DFT results

Sr2AcTaO6 [P2_1/c] by r2SCAN → calculated least direct gap with spin-orbit coupling 4.35 eV
Zr6PtBi [Pm-3] by r2SCAN → unscreened plasma energy of free electrons 2.57 eV, lowest plasmon 16.59 eV, plasmonic quality −ε1/ε2 at 633 nm 0.71, sunlight absorbed by an opaque piece 34 %, daylight through a 10 nm film 23 %, mean interband ε2 from 800 to 2500 nm 56
Ca3In2 [C2/c] by r2SCAN → states at the Fermi level 0.58 per eV per atom
FeGeOSe [P212121] by r2SCAN → formation energy -0.70 eV/atom
TiP4O12 [Pbcn] by r2SCAN → nearest neighbours (P–O) 1.45 Å, nearest neighbours (Ti–O) 1.87 Å
MgBi2 [C2/m] by r2SCAN+rVV10 → mean Bader basin volume (Mg) 8.4 Å³, mean Bader basin volume (Bi) 39.8 Å³
PdCu2Au2Zn2 [C2/m] by r2SCAN → quadrupole coupling size (Cu) 11.4 MHz, highest NQR line (Cu) 5.74 MHz, field gradient Vzz (Zn) 1.25 ×10²¹ V/m², field gradient's asymmetry (Zn) 0.88, quadrupole coupling size (Zn) 3.68 MHz, highest NQR line (Zn) 0.993 MHz
MgRh2In2 [P4/mbm] by r2SCAN → plasma frequency 4.67 eV, rms Fermi velocity 6.65 ×10⁵ m/s, resistivity times mean free path 15.6 ×10⁻¹⁶ Ω m², lowest plasma frequency 4.36 eV, highest plasma frequency 4.82 eV, resistivity times mean free path along best axis 15.2 ×10⁻¹⁶ Ω m²
WNi8Ir2 [P-1] by r2SCAN → plasma frequency 2.51 eV, rms Fermi velocity 1.73 ×10⁵ m/s, resistivity times mean free path 15.3 ×10⁻¹⁶ Ω m², lowest plasma frequency 2.15 eV, highest plasma frequency 2.83 eV, resistivity times mean free path along best axis 12.8 ×10⁻¹⁶ Ω m²
Sr2ScF7 [P2_1/c] by r2SCAN + SOC → valence spin splitting 0.00 meV, valence spin splitting coefficient α 0.00 eV Å, conduction spin splitting 0.00 meV, conduction spin splitting coefficient α 0.00 eV Å
C14H8Cl2F4Hg2O2 [Cc] by r2SCAN+rVV10 → formation energy -0.41 eV/atom
Bi2MnCl8 [C2/m] by r2SCAN+U+rVV10 shifted to the HSE06 gap → refractive index at 589 nm (at 30° from c) 2.13, refractive index at 589 nm (at 34° from a) 2.25, refractive index at 589 nm (along b) 2.28
K2IrF6 (potassium hexafluoroiridate(IV)) [P-3m1] by r2SCAN → mean spins with what they induce (Ir) 1 μB
SrMn2Cl6 [P-31m] by r2SCAN+U+rVV10 → electron density of states mass 13 m_e, effective density of conduction states at 300 K 1.1e+21 per cm³, distance to the next conduction band of its spin 0.00 eV, hole mass 3.8 m_e, hole density of states mass 6.3 m_e, effective density of valence states at 300 K 3.9e+20 per cm³
Li2Cr(PO4)2 [Cc] by r2SCAN+U shifted to the HSE06 gap → refractive index at long wavelengths 1.89, electronic permittivity 3.57, refractive index at 589 nm 2.10, birefringence at long wavelengths 0.302, birefringence at 589 nm 0.523, onset of direct absorption at 1 per μm 1.89 eV
TaCrZn [R-3m] by r2SCAN → electrons per atom (filled shells, Ta 5d) 4.2, band centre from the Fermi level (filled shells, Ta 5d) -1.98 eV, electrons per atom (filled shells, Cr 3d) 5.2, band centre from the Fermi level (filled shells, Cr 3d) -2.11 eV, electrons per atom (filled shells, Zn 3d) 9.9, band centre from the Fermi level (filled shells, Zn 3d) -7.43 eV